r2SCAN+SOC gives rhombohedral Pb3CdSSe3 (R3m) (remark: doubtful: it includes the strain energy of another functional's geometry) a formation enthalpy of -0.58 eV atom⁻¹.

r2SCAN+D3(BJ)+SOC predicts that orthorhombic Sr2Bi2O7 (Imma) (uniaxial strain ε = -0.8% along [001]) has a theoretical smallest valence-to-conduction band gap at the same k-point of 1.145 eV.